Computed values

r2SCAN+rVV10 on r2SCAN geometries gives cleavage through a sheet of interstitial H in the (111) plane of Cu in Fm-3m (2.01 H per nm² or 1 per 9 primitive cells of the plane, neutral cell, cut between atomic planes 2.06 Å apart) a change in the relaxed work of separation per H atom (its segregation energy from the crystal to the new surface, negative if it embrittles) of -0.76 eV and a relative change in the relaxed work of separation (from the pure crystal's) of -6.6 %.